Calculated properties

At the GGA-PBEsol level, HgZrNSb in P3m1 (remark: doubtful: it includes the strain energy of another functional's geometry) shows a formation energy of 0.19 eV/atom.

According to MS2, PbTa<sub>3</sub>C<sub>2</sub>Ge<sub>2</sub> in Cmm2 (remark: doubtful: it includes the strain energy of another functional's geometry) has a formation energy of 0.58 eV/atom.

At the r²SCAN level, NbWO<sub>5</sub> in I4mm (remark: doubtful: it includes the strain energy of another functional's geometry) shows a formation energy of -2.28 eV/atom.

At the PBE+U level, Cu<sub>2</sub>MnSiO<sub>4</sub> in Pc shows a formation energy of -1.85 eV/atom.

At the PW91 level, BiPTa<sub>2</sub>O<sub>4</sub>Te<sub>4</sub> in Cm (remark: doubtful: it includes the strain energy of another functional's geometry) shows a formation energy of -1.11 eV/atom.

At the PBE+D3(BJ) level, Al<sub>2</sub>NP in P3m1 shows a formation energy of -0.71 eV/atom.

According to PET-MAD-S 1.6 (machine-learned potential), TaMo<sub>3</sub> in P4/mmm has a formation energy of -0.12 eV/atom.

At the MACE-MPA-0 (machine-learned potential) level, In<sub>2</sub>TeS in R-3m shows a formation energy of -0.33 eV/atom.

In experiments on CuSe (α, P63/mmc), the formation enthalpy is -39.5 kJ/mol (298.15 K, direct synthesis calorimetry). At the MACE-MPA-0 (machine-learned potential) level, copper monoselenide in P6<sub>3</sub>/mmc (optimized from the NiAs prototype) (remark: doubtful: it includes the strain energy of another functional's geometry) shows a formation energy of -0.05 eV/atom.

Measurements on IrSi (Pnma) find a formation enthalpy of -133.89 kJ/mol. According to PET-OMat-S (machine-learned potential), MnP-type iridium monosilicide has a formation energy of -0.69 eV/atom.

According to PET-MAD-S 1.6 (machine-learned potential), Y<sub>6</sub>InGaN<sub>8</sub> in C2/m has a formation energy of -1.49 eV/atom.

At the LDA level, WMoO<sub>6</sub> in P4/mmm (remark: doubtful: it includes the strain energy of another functional's geometry) shows a formation energy of -2.34 eV/atom.

At the SevenNet-0 (machine-learned potential) level, Cs<sub>3</sub>TaNb<sub>2</sub>O<sub>9</sub> in Cmmm shows a formation energy of -2.29 eV/atom.

At the r²SCAN level, HgRuPBi in R3m (remark: doubtful: it includes the strain energy of another functional's geometry) shows a formation energy of 0.10 eV/atom.

According to r2SCAN+D3(BJ), In4Te2SeS in P3m1 has a formation energy of -0.55 eV/atom.

At the rev-vdW-DF2 level, InNbSe₂Te₂ in P6̄m2 shows a formation energy of -0.27 eV/atom.